formula	symmetry	system	functional	remark	result
rock-salt TiN	Fm-3m	-4.5% biaxial strain in the (001) plane, other dimensions held	DFT (LDA)	-	average nearest-neighbor distance 1.995 Å; minimum distance from N to its nearest neighbors 1.995 Å; longest N–X distance (X = first-shell neighbor) 2.089 Å
CoMnTe2S2	Pm, #6	+3.6% biaxial strain in the (001) plane, other dimensions held	DFT (PBE)	doubtful	average nearest-neighbor distance 2.410 Å; minimum distance from S to its nearest neighbors 2.300 Å; longest S–X distance (X = first-shell neighbor) 2.900 Å
Cr2O3	R-3c, #167	+2% biaxial strain in the (10-10) plane, other dimensions held	DFT (r2SCAN)	-	average nearest-neighbor distance 1.991 Å; minimum distance from O to its nearest neighbors 1.990 Å; longest O–X distance (X = first-shell neighbor) 2.043 Å
GaN	-	on the lattice of AlN	DFT (LDA)	-	average nearest-neighbor distance 1.883 Å; ⟨d⟩ from the Ga site to its 4 NNs 1.883 Å
InNi2Sb	Pmma, #51	+2% uniaxial strain along [001], other dimensions held	DFT (PBE)	-	average nearest-neighbor distance 2.598 Å; minimum distance from Ni to its nearest neighbors 2.557 Å; longest Ni–X distance (X = first-shell neighbor) 2.666 Å
Sr2BaCl6	P-6, #174	-4.5% biaxial strain in the (0001) plane, other dimensions held	DFT (r2SCAN)	-	average nearest-neighbor distance 2.936 Å; minimum distance from Cl to its nearest neighbors 2.822 Å; longest Cl–X distance (X = first-shell neighbor) 3.589 Å
ZrNCl	-	ultrathin sheet, -2.4% biaxial strain in its plane	DFT (PBEsol)	-	average nearest-neighbor distance 2.262 Å; out-of-plane distance between the outermost atoms 5.734 Å; minimum distance from N to its nearest neighbors 2.101 Å; longest N–X distance (X = first-shell neighbor) 2.119 Å
WSeTe	-	ultrathin sheet, +1.2% biaxial strain in its plane	DFT (PBEsol)	-	average nearest-neighbor distance 2.593 Å; out-of-plane distance between the outermost atoms 3.635 Å; minimum distance from Se to its nearest neighbors 2.526 Å; longest Se–X distance (X = first-shell neighbor) 2.545 Å
AgNiRu2	R-3m, #166	on the lattice of Ru2NiCu	DFT (PBEsol)	-	average nearest-neighbor distance 2.488 Å; ⟨d⟩ from the Ag site to its 12 NNs 2.662 Å
W3MoSe8	Pmm2	+2% biaxial strain in the (010) plane, other dimensions held	PBE+D3(BJ)	-	average nearest-neighbor distance 2.545 Å; minimum distance from Mo to its nearest neighbors 2.542 Å; longest Mo–X distance (X = first-shell neighbor) 2.547 Å
SrMg2As2	P-3m1	on the lattice of CaMg2As2	DFT (PBE)	-	average nearest-neighbor distance 2.746 Å; ⟨d⟩ from the Sr site to its 6 NNs 3.125 Å
Zr2SrBaO6	P4/mmm, #123	+1.5% biaxial strain in the (001) plane, other dimensions held	DFT (PBE)	-	average nearest-neighbor distance 2.286 Å; minimum distance from Sr to its nearest neighbors 2.957 Å; longest Sr–X distance (X = first-shell neighbor) 3.018 Å
Zn2Hg2CdS5	Imm2, #44	+1.5% biaxial strain in the (010) plane, other dimensions held	DFT (r2SCAN)	-	average nearest-neighbor distance 2.435 Å; minimum distance from Hg to its nearest neighbors 2.578 Å; longest Hg–X distance (X = first-shell neighbor) 2.585 Å
CdCr2Se4	Fd-3m	on the lattice of CdCr2S4	DFT (PBEsol)	-	average nearest-neighbor distance 2.411 Å; ⟨d⟩ from the Se site to its 4 NNs 2.414 Å
ordered Mg0.25Zn0.75O	Cm, #8	+1.8% shear strain between [010] and [100]	DFT (r2SCAN)	-	average nearest-neighbor distance 1.968 Å; minimum distance from Zn to its nearest neighbors 1.969 Å; longest Zn–X distance (X = first-shell neighbor) 1.994 Å
Ni2Si	Pnma	+1% uniaxial strain along [001], other dimensions held	DFT (PBEsol)	-	average nearest-neighbor distance 2.307 Å; minimum distance from Ni to its nearest neighbors 2.300 Å; longest Ni–X distance (X = first-shell neighbor) 2.695 Å